First-principles data

A-type La₂O₃, complex of an interstitial hydrogen atom and an yttrium substitutional on lanthanum (Hᵢ–Y_La), charge 0, spin 1/2, about Cs symmetry, nucleus: La with 7 O at 2.36 to 2.76 Å, 4.81 Å from the atom with the most spin, mean of 2 alike by r²SCAN on HSE06 geometries (remark: this charge is never the stable one; the isotropic part lacks core polarization) => isotropic HFCC for lanthanum-139 27.8 MHz, axial component T of the ¹³⁹La A-tensor (A∥ = a_iso + 2T) 4.13 MHz